Simulation summary

potassium hexafluoroosmate(V) (KOsF6) (R-3); DFT (r2SCAN); V_zz(Os): -3.29 ×10²¹ V/m²; asymmetry parameter of the electric field gradient at Os: 0.00
BiAsTe3 (P21/m), valence-band holes; HSE06 + SOC; Seebeck coefficient at 600 K and a carrier concentration of 1e+18 cm⁻³: -16 μV K⁻¹
VIrAl2 (P4/mmm); DFT (r2SCAN); Ir quadrupolar coupling constant C_Q (absolute value): 62.7 MHz; highest Ir NQR frequency: 31.4 MHz
α-silicon nitride-type Si3N4(10−10) with an Ag(111) overlayer; r2SCAN+rVV10 (remark: this method failed its lab check); work of interfacial separation per unit area: 1.20 J/m²; work of adhesion W_ad (at most 2γ_metal): 1.20 J/m²; contact angle: 92 °
V(CN2)F (Cmcm); DFT (r2SCAN); T_MFA: 411 K; Curie–Weiss temperature: -217 K
Ac3MnAlS7 (P63); r2SCAN + SOC; orbital moment of Mn for c-axis magnetisation: 0.008 μ_B; orbital magnetic moment of manganese with spins along the a axis: 0.009 μ_B
Ti6IrHg (Pm-3), 193Ir Mössbauer spectrum; DFT (r2SCAN); quadrupole splitting (QS) at the Ir site: 0.01 mm/s; V_zz(Ir): 0.042 ×10²¹ V/m²; asymmetry parameter of the electric field gradient at Ir: 0.00
PdRuF6 (R-3); DFT (r2SCAN); root-mean-square displacement of Pd along one axis at 0 K: 0.038 Å; root-mean-square displacement of Ru along one axis at 0 K: 0.035 Å; root-mean-square displacement of F along one axis at 0 K: 0.064 Å